Computed values

CH3OH(ads) → CH2OH(ads) + H(ads) on acetylacetonate-covered Ru(0001) (2.5 ligands/nm²), 1.59 nm² cell, acac: acetylacetonate / harmonic transition-state theory on r2SCAN+rVV10//rev-vdW-DF2 (remark: the same calculation in rev-vdW-DF2 missed its lab check on clean surfaces' barriers; the barrier may be too high, as the path starts above the reactants' lowest state) / decadic logarithm of the forward rate coefficient in s⁻¹ at 200 °C: -0.1 / decadic logarithm of the forward rate coefficient in s⁻¹ at 300 °C: 2.0 / decadic logarithm of the forward rate coefficient in s⁻¹ at 400 °C: 3.5 / log₁₀(k_−1/s⁻¹), reverse step, per site with θ = 1 for each reacting adsorbate, T = 300 °C: 1.6 / log10 of the reactive sticking coefficient at 300 °C, neglecting site blocking by the layer: -6.7
HCOOH(ads) → HCOO(ads) + H(ads) on acetylacetonate-covered Rh(211) (1.7 ligands/nm²), 1.78 nm² cell, acac: acetylacetonate / harmonic transition-state theory on optB88-vdW//rev-vdW-DF2 (remark: the same calculation in rev-vdW-DF2 missed its lab check on clean surfaces' barriers) / decadic logarithm of the forward rate coefficient in s⁻¹ at 200 °C: 11.4 / decadic logarithm of the forward rate coefficient in s⁻¹ at 300 °C: 11.7 / decadic logarithm of the forward rate coefficient in s⁻¹ at 400 °C: 11.9 / log₁₀(k_−1/s⁻¹), reverse step, per site with θ = 1 for each reacting adsorbate, T = 300 °C: 3.5
reaction HfCp2Cl2* + H* → HfCpCl2* + CpH* on Hf/N-terminated HfN(100) / harmonic transition-state theory on RPBE//rev-vdW-DF2 (remark: a lower minimum lies just before the saddle; only an estimate, as no saddle converged) / log₁₀(k_1/s⁻¹), forward step, per site with θ = 1 for each adsorbed reactant, T = 200 °C: -7.8 / log₁₀(k_1/s⁻¹), forward step, per site with θ = 1 for each adsorbed reactant, T = 300 °C: -4.4 / log₁₀(k_1/s⁻¹), forward step, per site with θ = 1 for each adsorbed reactant, T = 400 °C: -1.9
reaction HfCp2* → Hf(Cp)* + (Cp)* on Si-terminated HfSi(210) (axes b < c < a) / harmonic transition-state theory on RPBE//rev-vdW-DF2 (remark: DFT didn't follow the whole path) / decadic logarithm of the forward rate coefficient in s⁻¹ at 200 °C: 7.3 / decadic logarithm of the forward rate coefficient in s⁻¹ at 300 °C: 8.4 / decadic logarithm of the forward rate coefficient in s⁻¹ at 400 °C: 9.1 / log₁₀(k_−1/s⁻¹), reverse step, per site with θ = 1 for each reacting adsorbate, T = 300 °C: 4.3
reaction Al(C2H5)2(Cp)* → Al(C2H5)2* + (Cp)* on Al-terminated NiAl(100) / harmonic transition-state theory on optB88-vdW//rev-vdW-DF2 (remark: the same calculation in rev-vdW-DF2 missed its lab check on barriers; an adsorbate's ring lies on the surface, and has nearly left its metal; no saddle was found on the path) / decadic logarithm of the forward rate coefficient in s⁻¹ at 200 °C: 11.4 / decadic logarithm of the forward rate coefficient in s⁻¹ at 300 °C: 12.0 / decadic logarithm of the forward rate coefficient in s⁻¹ at 400 °C: 12.4
the reaction Mo(acac)3* → Mo(acac)2* + acac* on Mo(110) precovered with 4.6 CH3 per nm², 1.75 nm² cell, acac: acetylacetonate / harmonic transition-state theory on optB88-vdW//rev-vdW-DF2 (remark: the same calculation in rev-vdW-DF2 missed its lab check on clean surfaces' barriers; may be too fast, as any rise to the separated fragments isn't counted) / decadic logarithm of the forward rate coefficient in s⁻¹ at 200 °C: -2.0 / decadic logarithm of the forward rate coefficient in s⁻¹ at 300 °C: 0.6 / decadic logarithm of the forward rate coefficient in s⁻¹ at 400 °C: 2.5
the reaction AlF* + H* → Al* + HF* on Al-terminated D023-ZrAl3(110) / harmonic transition-state theory on optB88-vdW//rev-vdW-DF2 (remark: the same calculation in rev-vdW-DF2 missed its lab check on barriers; a lower path, on which other bonds change too, may exist) / log₁₀(k_1/s⁻¹), forward step, per site with θ = 1 for each adsorbed reactant, T = 200 °C: -9.3 / log₁₀(k_1/s⁻¹), forward step, per site with θ = 1 for each adsorbed reactant, T = 300 °C: -5.4 / log₁₀(k_1/s⁻¹), forward step, per site with θ = 1 for each adsorbed reactant, T = 400 °C: -2.6 / log₁₀(k_−1/s⁻¹), reverse step, per site with θ = 1 for each reacting adsorbate, T = 300 °C: 9.4
Si2Cl6 decomposition (Si2Cl6* → 2 SiCl3*) on Si-terminated tetragonal MoSi2(112) predosed with 6.5 Cl per nm², surface cell area 1.24 nm² / harmonic transition-state theory on rev-vdW-DF2 (remark: this method missed its lab check on clean surfaces' barriers; the surface itself rearranges; the layer rearranges into a higher form than its reference, and a lower one may exist; may include a further rebuilding of the surface; a lower path, on which other bonds change too, may exist; may be too fast, as any rise to the separated fragments isn't counted) / decadic logarithm of the forward rate coefficient in s⁻¹ at 200 °C: -25.9 / decadic logarithm of the forward rate coefficient in s⁻¹ at 300 °C: -19.4 / decadic logarithm of the forward rate coefficient in s⁻¹ at 400 °C: -14.9 / log10 of the reactive sticking coefficient at 300 °C, neglecting site blocking by the layer: -32.3
the reaction N2H4* → NH2NH* + H* on Ir(211) precovered with 1.6 (Cp) per nm², 1.82 nm² cell / harmonic transition-state theory on optB88-vdW//rev-vdW-DF2 (remark: the same calculation in rev-vdW-DF2 missed its lab check on clean surfaces' barriers) / decadic logarithm of the forward rate coefficient in s⁻¹ at 200 °C: 8.6 / decadic logarithm of the forward rate coefficient in s⁻¹ at 300 °C: 9.3 / decadic logarithm of the forward rate coefficient in s⁻¹ at 400 °C: 9.9 / log₁₀(k_−1/s⁻¹), reverse step, per site with θ = 1 for each reacting adsorbate, T = 300 °C: 1.9
reaction H2O* + I* → HI* + OH* on Al-terminated Ni2Al3(10-11) / harmonic transition-state theory on r2SCAN+rVV10//rev-vdW-DF2 (remark: the same calculation in rev-vdW-DF2 missed its lab check on barriers; a lower minimum lies just before the saddle) / log₁₀(k_1/s⁻¹), forward step, per site with θ = 1 for each adsorbed reactant, T = 200 °C: 3.9 / log₁₀(k_1/s⁻¹), forward step, per site with θ = 1 for each adsorbed reactant, T = 300 °C: 5.4 / log₁₀(k_1/s⁻¹), forward step, per site with θ = 1 for each adsorbed reactant, T = 400 °C: 6.5
Ni(PF3)2* decomposition to Ni(PF3)* + PF3* on an Ni-terminated δ-Ni2Si(100) slab with axes labelled so that b < a < c / harmonic transition-state theory on rev-vdW-DF2 (remark: this method missed its lab check on barriers; no saddle, as the path falls straight to the products) / decadic logarithm of the forward rate coefficient in s⁻¹ at 200 °C: 13.0 / decadic logarithm of the forward rate coefficient in s⁻¹ at 300 °C: 12.8 / decadic logarithm of the forward rate coefficient in s⁻¹ at 400 °C: 12.7 / log₁₀(k_−1/s⁻¹), reverse step, per site with θ = 1 for each reacting adsorbate, T = 300 °C: 4.8
SiH3CH2CHCH2* dissociation into CH2CHCH2* and SiH3* on the Co/Si-terminated CoSi2(110) surface / harmonic transition-state theory on rev-vdW-DF2 (remark: this method missed its lab check on barriers; the path may rise further; it probably has a faster way to split; only an estimate, as no saddle converged) / decadic logarithm of the forward rate coefficient in s⁻¹ at 200 °C: 1.9 / decadic logarithm of the forward rate coefficient in s⁻¹ at 300 °C: 3.7 / decadic logarithm of the forward rate coefficient in s⁻¹ at 400 °C: 4.9 / log₁₀(k_−1/s⁻¹), reverse step, per site with θ = 1 for each reacting adsorbate, T = 300 °C: -0.6 / log10 of the fraction of gas-phase collisions with the surface that lead to reaction at 300 °C: -3.0
reaction SiCH3* + H* → CH4* + Si* on Si/Ti-terminated Ti5Si3(0001) / harmonic transition-state theory on r2SCAN+rVV10//rev-vdW-DF2 (remark: the same calculation in rev-vdW-DF2 missed its lab check on barriers; run without spin, with rev-vdW-DF2's change with spin added; the program warned about an electronic state; a stray imaginary mode, so a lower structure may lie near; a lower path, on which other bonds change too, may exist; a much lower path may exist) / log₁₀(k_1/s⁻¹), forward step, per site with θ = 1 for each adsorbed reactant, T = 200 °C: -28.9 / log₁₀(k_1/s⁻¹), forward step, per site with θ = 1 for each adsorbed reactant, T = 300 °C: -21.3 / log₁₀(k_1/s⁻¹), forward step, per site with θ = 1 for each adsorbed reactant, T = 400 °C: -16.0 / log₁₀(k_−1/s⁻¹), reverse step, per site with θ = 1 for each reacting adsorbate, T = 300 °C: -10.2
reaction Ru(acac)2(CO)2* → Ru(CH3C(O)CC(CH3)O)(acac)(CO)2* + H* on Al-terminated RuAl(100), acac: acetylacetonate / harmonic transition-state theory on rev-vdW-DF2 (remark: this method missed its lab check on barriers; the barrier may be far too high, as the path may not begin at the reactant's lowest pose) / decadic logarithm of the forward rate coefficient in s⁻¹ at 200 °C: -0.2 / decadic logarithm of the forward rate coefficient in s⁻¹ at 300 °C: 1.9 / decadic logarithm of the forward rate coefficient in s⁻¹ at 400 °C: 3.4
bond scission SiH2I2* → SiHI2* + H* on Ru/Si-terminated CsCl-structure RuSi(110) bearing 2.1 coadsorbed trimethylenemethane per nm², 0.97 nm² cell, tmm: trimethylenemethane / harmonic transition-state theory on rev-vdW-DF2 (remark: this method missed its lab check on clean surfaces' barriers; the surface itself rearranges; the layer rearranges into a higher form than its reference, and a lower one may exist; it may split as it lands; the barrier may be too low, as DFT didn't follow the whole path) / decadic logarithm of the forward rate coefficient in s⁻¹ at 200 °C: 12.2 / decadic logarithm of the forward rate coefficient in s⁻¹ at 300 °C: 12.3 / decadic logarithm of the forward rate coefficient in s⁻¹ at 400 °C: 12.4
reaction AlH3(N(CH3)3)* → AlH3* + N(CH3)3* on Al-terminated Al3Ti(110) precovered with 7.1 CH3 per nm², surface cell area 1.4 nm² / harmonic transition-state theory on optB88-vdW//rev-vdW-DF2 (remark: the same calculation in rev-vdW-DF2 missed its lab check on clean surfaces' barriers; an adsorbed state may be short-lived; the layer has a lower arrangement that the search missed; the search may have missed a lower arrangement of the layer; the layer is metastable; may be too fast, as any rise to the separated fragments isn't counted) / decadic logarithm of the forward rate coefficient in s⁻¹ at 200 °C: 11.1 / decadic logarithm of the forward rate coefficient in s⁻¹ at 300 °C: 11.6 / decadic logarithm of the forward rate coefficient in s⁻¹ at 400 °C: 11.9
adsorbed SiH2Cl2 → adsorbed SiHCl2 + adsorbed H on Ni/Si-terminated NiSi(111) bearing 1.3 iPr-amd ligands per nm², 1.54 nm² cell, iPr-amd: N,N'-diisopropylacetamidinate / harmonic transition-state theory on rev-vdW-DF2 (remark: this method missed its lab check on clean surfaces' barriers; the saddle is mainly another motion than the bond's breaking) / decadic logarithm of the forward rate coefficient in s⁻¹ at 200 °C: 9.6 / decadic logarithm of the forward rate coefficient in s⁻¹ at 300 °C: 9.9 / decadic logarithm of the forward rate coefficient in s⁻¹ at 400 °C: 10.2 / log₁₀(k_−1/s⁻¹), reverse step, per site with θ = 1 for each reacting adsorbate, T = 300 °C: 1.6 / log10 of the reactive sticking coefficient at 300 °C, neglecting site blocking by the layer: -1.6
the reaction W(CH3)6* → W(CH3)5* + CH3* on Si-terminated tetragonal WSi2(112) precovered with 4.8 I per nm², 1.24 nm² cell / harmonic transition-state theory on optB88-vdW//rev-vdW-DF2 (remark: the same calculation in rev-vdW-DF2 missed its lab check on clean surfaces' barriers; the barrier may be too high, as the path starts above the reactants' lowest state; the surface itself rearranges; the layer rearranges into a higher form than its reference, and a lower one may exist; the path may rise further; only an estimate, as no saddle converged; may be too fast, as any rise to the separated fragments isn't counted) / decadic logarithm of the forward rate coefficient in s⁻¹ at 200 °C: 4.3 / decadic logarithm of the forward rate coefficient in s⁻¹ at 300 °C: 5.6 / decadic logarithm of the forward rate coefficient in s⁻¹ at 400 °C: 6.5 / log10 of the reactive sticking coefficient at 300 °C, neglecting site blocking by the layer: -6.6
the reaction AlH(CH3)2* → Al(CH3)2* + H* on Al-terminated Al3Ta(110) precovered with 8.6 CH3 per nm², 1.4 nm² cell / harmonic transition-state theory on optB88-vdW//rev-vdW-DF2 (remark: the same calculation in rev-vdW-DF2 missed its lab check on clean surfaces' barriers; an adsorbed state may be short-lived; the layer has a lower arrangement that the search missed; the layer rearranges into a higher form than its reference, and a lower one may exist) / decadic logarithm of the forward rate coefficient in s⁻¹ at 200 °C: -7.2 / decadic logarithm of the forward rate coefficient in s⁻¹ at 300 °C: -4.2 / decadic logarithm of the forward rate coefficient in s⁻¹ at 400 °C: -2.0
surface reaction SiH2F* → SiHF* + H* over ZrSi2(021), Si-terminated, axes c < a < b / harmonic transition-state theory on RPBE//rev-vdW-DF2 / decadic logarithm of the forward rate coefficient in s⁻¹ at 200 °C: 6.4 / decadic logarithm of the forward rate coefficient in s⁻¹ at 300 °C: 7.5 / decadic logarithm of the forward rate coefficient in s⁻¹ at 400 °C: 8.3 / log₁₀(k_−1/s⁻¹), reverse step, per site with θ = 1 for each reacting adsorbate, T = 300 °C: 4.4
the reaction Cu(Cp)* → Cu(cyclo[CCHCHCHCH])* + H* on Al/Cu-terminated η2-CuAl(001) (axes b < c < a) / harmonic transition-state theory on optB88-vdW//rev-vdW-DF2 (remark: the same calculation in rev-vdW-DF2 missed its lab check on barriers) / decadic logarithm of the forward rate coefficient in s⁻¹ at 200 °C: -0.2 / decadic logarithm of the forward rate coefficient in s⁻¹ at 300 °C: 2.0 / decadic logarithm of the forward rate coefficient in s⁻¹ at 400 °C: 3.5 / log₁₀(k_−1/s⁻¹), reverse step, per site with θ = 1 for each reacting adsorbate, T = 300 °C: 2.5
reaction Cu(hfac)(cod)* → Cu(cyclo[CCH2CH2CHCHCH2CH2CH])(hfac)* + H* on Al-terminated θ-CuAl2(001) precovered with 21.9 Cu per nm², 1.83 nm² cell, cod: 1,5-cyclooctadiene, hfac: hexafluoroacetylacetonate / harmonic transition-state theory on r2SCAN+rVV10//rev-vdW-DF2 (remark: the same calculation in rev-vdW-DF2 missed its lab check on clean surfaces' barriers; the surface itself rearranges; the layer rearranges into a lower form than its reference; an adsorbed state may be short-lived; it may split as it lands; counts from the reactant's rearranged layer; the layer is metastable; may be too fast, as any rise to the separated fragments isn't counted) / decadic logarithm of the forward rate coefficient in s⁻¹ at 200 °C: 5.9 / decadic logarithm of the forward rate coefficient in s⁻¹ at 300 °C: 7.1 / decadic logarithm of the forward rate coefficient in s⁻¹ at 400 °C: 7.9
the reaction PtO(MeCp)* → Pt(MeCp)* + O* on Pt(111) / harmonic transition-state theory on RPBE//rev-vdW-DF2 (remark: an adsorbate's ring lies on the surface, and has nearly left its metal) / decadic logarithm of the forward rate coefficient in s⁻¹ at 200 °C: 12.4 / decadic logarithm of the forward rate coefficient in s⁻¹ at 300 °C: 12.6 / decadic logarithm of the forward rate coefficient in s⁻¹ at 400 °C: 12.8